Computed values

Within ωB97M-V//ωB97X-D3(BJ), the gas-phase dissociation GaMe2Ph⁻ → GaMe2 + Ph⁻ (remark: not checked against measurements) is found to have a dissociation energy (T = 0 K) of 2.68 eV.

Within ωB97M-V//ωB97X-D3(BJ), the gas-phase reaction CrO2F2⁻ → CrOF2⁻ + O (remark: not checked against measurements; unsure, as CCSD(T) disagrees; the double hybrid and the other functionals disagree) is found to have a dissociation energy (T = 0 K) of 4.83 eV.

the gas-phase dissociation GeH2(NMe2)⁺ → GeH(NMe2) + H⁺ was studied in ωB97M-V//ωB97X-D3(BJ) (remark: not checked against measurements), where its dissociation energy (T = 0 K) equals 8.64 eV.

Within ωB97M-V//ωB97X-D3(BJ), the breakup of the free negative ion CH2(SiCl3)2⁻ into SiCl3CH2SiCl2 and Cl⁻ fragments (parent molecule: bis(trichlorosilyl)methane) (remark: not checked against measurements) is found to have a dissociation energy (T = 0 K) of 1.91 eV.

the gas-phase dissociation SiF2(OH)⁺ → SiF(OH) + F⁺ was studied in ωB97M-V//ωB97X-D3(BJ) (remark: not checked against measurements), where its dissociation energy (T = 0 K) equals 13.62 eV.

the gas-phase dissociation InCl3(NCMe)⁺ → InCl2(NCMe)⁺ + Cl (NCMe: acetonitrile) was studied in ωB97M-V//ωB97X-D3(BJ) (remark: not checked against measurements), where its dissociation energy (T = 0 K) equals 0.80 eV.

the gas-phase dissociation Mo(tBu)F5⁺ (in loosely held pieces) → MoF5⁺ + tBu was studied in ωB97M-V//ωB97X-D3(BJ) (remark: not checked against measurements), where its dissociation energy (T = 0 K) equals 3.98 eV.

the gas-phase dissociation Ge(SiCl3)Cl3⁻ → GeCl3⁻ + SiCl3 was studied in ωB97M-V//ωB97X-D3(BJ) (remark: not checked against measurements), where its dissociation energy (T = 0 K) equals 0.91 eV.